Q: What does PBEsol on HSE06 geometries give for the (Al_Ge–S_Ge) defect complex in diamond-cubic Ge (at the measured lattice, charge 0, spin 1/2, about C3v symmetry, nucleus: Ge with 4 Ge at 2.45 Å, 6.1 Å from the atom with the most spin, mean of 6 alike) (remark: the cell is far too small for this state; sensitive to the k-mesh; the isotropic part lacks core polarization)?
A: The ⁷³Ge Fermi contact hyperfine interaction is -16.3 MHz and the ⁷³Ge dipolar hyperfine constant T (A∥ = a_iso + 2T) is -0.34 MHz.